First-principles data

At the r2SCAN level, an O atom (neighbours Ga at 1.83 Å (which has 4 O), Zn at 1.91 Å (4 O), In at 2.31 Å (6 O); 2.6 Å from the defect) at interstitial H (charge -1; as H on metal; nearest metals Zn at 1.6 Å, Zn at 1.9 Å, Ga at 2.5 Å, Zn at 2.6 Å and Ga at 3.0 Å) in amorphous In-Ga-Zn-O (In:Ga:Zn = 1:1:2) (remark: such values missed their lab check; a learned potential made the glass; usually not the lowest form at this charge) shows a ¹⁷O quadrupole coupling constant (C_Q) of -5.23 MHz and an EFG asymmetry parameter η of 0.82. According to PW6B95-D3(BJ)//ωB97X-D3(BJ), the gas-phase ligand exchange Ni(CH2CHCH2)Cp + Al(C2H5)3 → Ni(C2H5)Cp + Al(CH2CHCH2)(C2H5)2 (remark: not checked against measurements) has a 298 K reaction enthalpy of 76.6 kJ mol⁻¹. At the PBEsol on rescaled r²SCAN geometries level, cleavage on the (0001) plane of ZnS (space group P63mc) (wurtzite structure, cut between atomic planes 2.34 Å apart, with Zn outermost on one side and S on the other) (remark: not checked against measurements) shows a maximum traction under rigid separation (estimated at the r2SCAN peak-traction opening) of 16.8 GPa. According to HSE06, a ruthenium substitutional on zirconium (Ru_Zr) in monoclinic zirconia (space group P2_1/c, monoclinic) (charge -3, spin 1/2, about C1 symmetry, nucleus: Zr with 7 O at 1.98 to 2.30 Å, 3.65 Å from the atom with the most spin) (remark: this charge is never the stable one) has a N↑ − N↓ in the atom's Voronoi cell of 0.007 electrons and a Nd↑ − Nd↓ in the atom's PAW sphere of 0.006 electrons. At the HSE06 on r²SCAN+rVV10 geometries level, (In, Gd)-codoped w-AlN with In on 4.17% and Gd on 4.17% of cation sites (zero stress, one Al44In2Gd2N48 SQS supercell, coherent switching path through the planar layered-hexagonal structure) (remark: not checked against measurements) shows a ferroelectric switching barrier of 246.7 meV per formula unit. According to r²SCAN on HSE06 geometries, a calcium substitutional on silicon (Ca_Si) in 4H-silicon carbide (4H polytype, charge 0, spin 1, on the quasi-cubic site of Si, about Cs symmetry, nucleus: C with 3 Si at 1.84 to 1.86 Å and 1 Ca at 2.24 Å, with the most spin, mean of 2 alike) (remark: in a test radical the isotropic part was over 25% off the all-electron value) has an A_iso(¹³C) of 50.1 MHz and an anisotropic ¹³C HFC A_aniso (A∥ = A_iso + 2A_aniso) of 28.3 MHz. According to r²SCAN molecular dynamics, the recoil ejection of HfCl4 from the surface of initially bare amorphous HfO2, then modified (O replaced by 2 Cl: 7.5 per nm²) (kick along the outward normal to the group HfCl4 as a whole with ligands that it shared with its neighbours, which has 2 Hf-Cl and 1 Cl-Hf bonds to the surface and whose Hf lies 1.39 Å below the highest atom, 1.19 nm² cell at 0 K, one trajectory after a recoil of 5.693 eV) (remark: a learned potential made the glass) has a largest slab-atom displacement at the moment the ejected HfCl4 comes clear of 5.73 angstrom. According to PBEsol, polar orthorhombic (Pca21) Hf0.5Zr0.5O2 with N on 3.12% of the anion sites and compensating vacancies on 1.56% of the O sites ((001) layer under equibiaxial strain of -2%, one Hf16Zr16O61N2 special quasi-random cell, domain-wall-free polarization reversal through the tetragonal phase) (remark: not checked against measurements) has a ferroelectric switching barrier of 45.1 meV per formula unit, an energy of the polarization-reversed state with respect to the starting state, for a fixed dopant arrangement of 12.5 meV per formula unit and a half the switched polarization along c of 55.8 μC/cm². According to ωB97M-V/SMD//B3LYP-D4, the reaction between CH3C(O)OOH and SiF3(Si(GeH3)3) forming CH3COOH and SiF3(OSi(GeH3)3) in aqueous solution (1 M undissociated species in pure water, implicit solvent only) (remark: checked against only a few measurements) has a reaction Gibbs energy ΔrG at 25 °C of -502.7 kJ mol⁻¹ and an electronic energy of reaction of -508.9 kJ mol⁻¹. At the r²SCAN with semicore states level, an O atom (bonded to 3 Ga at 1.86 to 2.03 Å) in amorphous gallium-zinc oxide (1:1 Ga:Zn) (melt-quench model no. 3, without defects) (remark: such values missed their lab check; a learned potential made the glass) shows a ¹⁷O quadrupole coupling constant (C_Q) of 5.60 MHz. According to LDA, a bilayer of WSiGeN4 (N-Si-N-W-N-Ge-N from the bottom) on WSi2N4 sliding from AbBcBbA BcCaCcB to AbBcBbA CaAbAaC stacking (stacking listed bottom to top, anions in uppercase, layers strained to a common in-plane lattice constant) (remark: not checked against measurements) has a peak interlayer shear stress (out of AbBcBbA BcCaCcB stacking) of 446 MPa. According to RPBE//rev-vdW-DF2, Ni(iPr-amd)2* → Ni(CH3CH(CH2)NC(CH3)NCH(CH3)CH3)(iPr-amd)* + H* on Al/Ni-terminated NiAl(110) precovered with 3.0 C2H5 per nm² (1.64 nm² cell, iPr-amd: N,N'-diisopropylacetamidinate) (remark: the surface itself rearranges; the reactant is unbound in this method, so this means little) has an activation energy from the adsorbed reactant of 1.35 eV.